Computed values

rev-vdW-DF2 run on Hf(NH2)Br adsorbed on Hf/N-terminated HfN(100) (remark: the program warned about an electronic state) finished: shortest bond from adsorbate Hf to surface N = 2.07 Å, shortest bond from adsorbate Hf to surface Hf = 3.10 Å, shortest bond from adsorbate Br to surface Hf = 2.87 Å, shortest bond from adsorbate N to surface Hf = 2.32 Å, Hf-Br bond length within the adsorbate = 2.62 Å, Hf-N bond length within the adsorbate = 2.15 Å